Simulation summary

Crystal	Symmetry	Functional	Result	lab value
Ba(IO3)2·H2O	P-1	r2SCAN+rVV10	E_form -1.2 eV/atom	Ba(IO3)2(H2O) (monoclinic, C2/c): formation enthalpy = -1337 kJ/mol (298 K)
Na2ZnPbSn4	Cc	r2SCAN	D_calc 5.68 g/cm³; cohesion energy 2.57 eV/atom	-
GeSi₃C₄	Pmn2₁, No. 31	HSE06	calculated VBM–CBM gap 3.2 eV	-
GaOs₂ReGe₄	Pnn2, No. 34	r2SCAN	B0 200 GPa	-
MoCrNi₂O₈ (101)	Amm2, No. 38	r2SCAN	surface energy per unit area 0.6 J/m^2	-
Mg₂Y₂NaAsS₄ (312̄)	C2/m, No. 12	r2SCAN	valence band maximum below the vacuum level 4.6 eV	-
ZnCuTmS₃	P1̄, No. 2	r2SCAN+rVV10	B0 63 GPa	-
VFe₂Se₃	P2₁/m, No. 11	r2SCAN+rVV10	B0 32 GPa	-
behoite (BeO₂H₂)	-	r2SCAN	E_form -1.8 eV/atom	formation enthalpy = -902.5 kJ/mol (298 K)
MgCd5As4	Ibca	r2SCAN+rVV10	magnetic moment per atom 0.0 μ_B/atom	-
CsCl-type AgLi (110)	-	r2SCAN	E_vac − EF 3.4 eV	-
Ba₆N₂Se₃	R3̄c, No. 167	HSE06	calculated VBM–CBM gap 2.6 eV	-
Co2Be9Si	P-4m2	r2SCAN	calculated minimum direct band gap 0.41 eV	-
BiLa₆O₁₂	R3̄, No. 148	r2SCAN	D_calc 6.51 g/cm³; energy above the lowest-energy combination of other phases 36 meV per atom; cohesion energy 6.28 eV/atom; density of states at the Fermi energy 0.51 per eV per atom	-
2H-BaNiO3	P63/mmc	r2SCAN+U+rVV10, without spin-orbit coupling, at 300 K	electron DOS mass 6.52 m₀; hole density-of-states effective mass 7.86 m₀	-
WLiOF₄	P4/n, No. 85	Slack's formula on r2SCAN+U's elastic constants	phonon thermal conductivity at T = 300 K (Slack model) 1.5 W m-1 K-1	-